Calculated properties

F interstitial in amorphous In-Zn-O (In:Zn = 1:3) (charge -1, as a fluoride ion, with F bonded to Zn at 2.04 Å, In at 2.31 Å, Zn at 2.36 Å) was studied in DFT-r2SCAN (remark: a learned potential made the glass), where its highest harmonic wavenumber of the defect's atoms, with the host held equals 335 cm-1 and its Bader charge of that F equals -0.81 e. substitutional F at the O site in low-density amorphous InGaZnO4 (ρ = 4.75 g/cm³) (fluorine incorporated as fluoride, binding gallium at 1.93 Å and two indium atoms at 2.19 and 2.33 Å, defect charge +1) was studied in DFT-r2SCAN (remark: a learned potential made the glass), where its highest harmonic wavenumber of the defect's atoms, with the host held equals 455 cm-1 and its Bader charge of that F equals -0.79 e.